A15 V3Ir, substitutional manganese impurity at the iridium site, 1 out of 8 | PET-OMat-S (machine-learned potential) | substitutional energy 1.36 eV
tetragonal Fe2B, substitutional manganese impurity at the iron site, 1 out of 16 | DFT (PBEsol) | substitutional energy -0.03 eV
TiNbAl6 [No. 12], substitutional indium impurity at the aluminum site (next to 8 Al, 1 Nb and 3 Ti), 1 out of 18 | DFT (PBEsol) | substitutional energy 0.69 eV
CsAlO2 [No. 141], substitutional germanium impurity at the aluminum site, doped at 1 in 8, biaxially strained by -1% in the (001) plane | DFT (PBE) (remark: doubtful: it includes the strain energy of another functional's geometry) | substitutional energy 5.93 eV
BP [I-4m2], S substituting for P, under +1.6% of biaxial strain in the (001) plane, 1 in 16 | BLYP+D3(BJ) (remark: doubtful: it includes the strain energy of another functional's geometry) | substitutional energy 1.58 eV
Zn2TiO4 [P4122], Al substituting for Zn (4-fold site), 1 in 8 | MACE-MPA-0 (machine-learned potential) | substitutional energy -2.86 eV
Y4As2S3 [No. 187], substitutional zirconium impurity at the yttrium site (6-fold site), 1 out of 12 | DFT (PBEsol) | substitutional energy 1.19 eV
Ta5NbN3 [No. 8], substitutional oxygen impurity at the nitrogen site (site 2 of 2), 1 out of 9 | r2SCAN meta-GGA | substitutional energy -0.36 eV
Cd4S2SeTe [No. 156], substitutional gallium impurity at the cadmium site (next to 1 S and 3 Se), 1 out of 16 | DFT (PBE) (remark: doubtful: it includes the strain energy of another functional's geometry) | substitutional energy 0.59 eV
YAl2Ge2 [No. 164], substitutional silicon impurity at the germanium site, 1 out of 12 | r2SCAN meta-GGA | substitutional energy 0.16 eV
full-Heusler VFe2Al, substitutional manganese impurity at the iron site, 1 out of 16 | DFT (PBEsol) | substitutional energy 0.40 eV
RuCuAl2 [No. 123], substitutional silicon impurity at the aluminum site, 1 out of 16 | PET-OMat-S (machine-learned potential) | substitutional energy 0.67 eV
Hf2Si3C5 [P3m1], P substituting for C (site 5 of 5), 1 in 15 | DFT (PBEsol) | substitutional energy -0.07 eV
Ga5AlSb6 [No. 1], substitutional magnesium impurity at the gallium site (site 5 of 5), 1 out of 10 | DFT (PBE) | substitutional energy 0.28 eV
elpasolite Rb2KGaF6 [No. 225], substitutional sodium impurity at the potassium site, 1 out of 4 | DFT (PBE) | substitutional energy 0.10 eV
WMoO6 [No. 99], substitutional tantalum impurity at the molybdenum site, 1 out of 4 | DFT (PBE) | substitutional energy -1.35 eV
ZnS [No. 8], substitutional cadmium impurity at the zinc site (site 2 of 5), 1 out of 15 | SevenNet-0 (machine-learned potential) | substitutional energy 0.48 eV
Mg3ZnO4 [Pm-3m], Al substituting for Zn, 1 in 4 | r2SCAN meta-GGA (remark: doubtful) | substitutional energy -1.10 eV
Cd2GeSiO6 [No. 146], substitutional bismuth impurity at the silicon site, 1 out of 4 | DFT (PBEsol) | substitutional energy 6.31 eV
alpha-SnO, substitutional indium impurity at the tin site, 1 out of 16 | r2SCAN meta-GGA (remark: doubtful: it includes the strain energy of another functional's geometry) | substitutional energy 0.11 eV
VCr2O6 [P42/mnm], Nb substituting for V, 1 in 4 | DFT (PBEsol) | substitutional energy -1.09 eV
GaTe [P-3m1], Si substituting for Ga, 1 in 18 | DFT (PBE) | substitutional energy 0.97 eV
BiRuO3 [No. 161], substitutional germanium impurity at the bismuth site, 1 out of 6 | PET-OMAD-S (machine-learned potential) | substitutional energy 0.44 eV
Mo6AlSi [No. 200], substitutional germanium impurity at the silicon site, 1 out of 4 | DFT (PBEsol) (remark: doubtful: it includes the strain energy of another functional's geometry) | substitutional energy 0.63 eV